| formula | symmetry | method | result |
|---|---|---|---|
| CdIn2SnO6 | R3, no. 146 | DFT-PBEsol | elastic stiffness coefficient c13 105.2 GPa; elastic stiffness coefficient c33 197.6 GPa; elastic stiffness coefficient c44 49.11 GPa; Poisson's ratio (Voigt–Reuss–Hill average) 0.343; polycrystalline longitudinal sound velocity 5.659 km s⁻¹; polycrystalline transverse sound velocity 2.768 km s⁻¹ |
| La2AuCu | P4/mmm | DFT-PBEsol | elastic stiffness coefficient c13 53.68 GPa; elastic stiffness coefficient c33 74.06 GPa; elastic stiffness coefficient c44 23.43 GPa; Drude ħω_p (rms average over x, y and z) 5.081 eV; ab-plane unscreened plasma frequency 5.303 eV; ħω_p,c 4.607 eV |
| Ba2ZnCuP2 | P-6m2, no. 187 | DFT-HSE06 | elastic stiffness coefficient c13 29.03 GPa; elastic stiffness coefficient c33 93.76 GPa; elastic stiffness coefficient c44 37.88 GPa; maximum spin magnetic moment on a single atom 0.095 Bohr magnetons; Poisson's ratio (Voigt–Reuss–Hill average) 0.215; polycrystalline longitudinal sound velocity 4.511 km s⁻¹ |
| TaVNbRu | P4mm, no. 99 | DFT-PBEsol | elastic stiffness coefficient c13 158.6 GPa; elastic stiffness coefficient c33 361.3 GPa; elastic stiffness coefficient c44 83.13 GPa; Poisson's ratio (Voigt–Reuss–Hill average) 0.336; polycrystalline longitudinal sound velocity 5.452 km s⁻¹; polycrystalline transverse sound velocity 2.712 km s⁻¹ |
| Cs2SnCl3I | I4mm | DFT-PBEsol | elastic stiffness coefficient c13 6.07 GPa; elastic stiffness coefficient c33 21.72 GPa; elastic stiffness coefficient c44 2.39 GPa; Poisson's ratio (Voigt–Reuss–Hill average) 0.324 |
| BaCuZnAl | R3m | DFT-PBEsol | elastic stiffness coefficient c13 17.42 GPa; elastic stiffness coefficient c33 79.17 GPa; elastic stiffness coefficient c44 9.85 GPa; Poisson's ratio (Voigt–Reuss–Hill average) 0.297; polycrystalline longitudinal sound velocity 3.922 km s⁻¹; polycrystalline transverse sound velocity 2.107 km s⁻¹ |
| CaPbTe2 | R-3m, no. 166 | DFT (LDA) | elastic stiffness coefficient c13 36.67 GPa; elastic stiffness coefficient c33 69.96 GPa; elastic stiffness coefficient c44 41.02 GPa; Poisson's ratio (Voigt–Reuss–Hill average) 0.265; polycrystalline longitudinal sound velocity 3.488 km s⁻¹; polycrystalline transverse sound velocity 1.971 km s⁻¹ |
| Be4CdTe5 | I-4m2 | DFT-PBEsol | elastic stiffness coefficient c13 40.70 GPa; elastic stiffness coefficient c33 91.54 GPa; elastic stiffness coefficient c44 37.60 GPa; Poisson's ratio (Voigt–Reuss–Hill average) 0.262; polycrystalline longitudinal sound velocity 4.256 km s⁻¹; polycrystalline transverse sound velocity 2.416 km s⁻¹ |
| BaBi2S4 | R-3m, no. 166 | rVV10 | elastic stiffness coefficient c13 26.82 GPa; elastic stiffness coefficient c33 47.61 GPa; elastic stiffness coefficient c44 24.74 GPa; Poisson's ratio (Voigt–Reuss–Hill average) 0.271 |
| Cd2Al2S2Se3 | P-3m1, no. 164 | PBEsol+D3(BJ) | elastic stiffness coefficient c13 28.24 GPa; elastic stiffness coefficient c33 73.26 GPa; elastic stiffness coefficient c44 16.93 GPa; Poisson's ratio (Voigt–Reuss–Hill average) 0.308 |
| silver zinc iodide | I-4, no. 82 | DFT-PBEsol | elastic stiffness coefficient c13 13.54 GPa; elastic stiffness coefficient c33 21.30 GPa; elastic stiffness coefficient c44 9.83 GPa; Poisson's ratio (Voigt–Reuss–Hill average) 0.309; polycrystalline longitudinal sound velocity 2.254 km s⁻¹; polycrystalline transverse sound velocity 1.186 km s⁻¹ |
| Ti3HfCu2 | P4/mmm, no. 123 | DFT-PBEsol | elastic stiffness coefficient c13 115.2 GPa; elastic stiffness coefficient c33 156.7 GPa; elastic stiffness coefficient c44 73.19 GPa; maximum spin magnetic moment on a single atom 0.618 Bohr magnetons; Drude ħω_p (rms average over x, y and z) 3.347 eV; ab-plane unscreened plasma frequency 3.598 eV |